At the PBE+D3(BJ) level, a neutral W antisite on the Mo site (W_{Mo}) (site 2 of 2) in WMoS₃Te in Imm2, no. 44 (simulation box of 24 atoms) shows a mean radial shift ⟨Δr⟩ of the defect's first neighbours (negative if inward) of 0.000 angstrom and a maximum host-atom displacement of 0.009 angstrom. According to GGA-PBE, a neutral Ti monovacancy (V_{Ti}) in TiSe in Pnma, no. 62 (simulation box of 32 atoms) has a mean radial shift ⟨Δr⟩ of the defect's first neighbours (negative if inward) of 0.010 angstrom and a maximum host-atom displacement of 0.159 angstrom.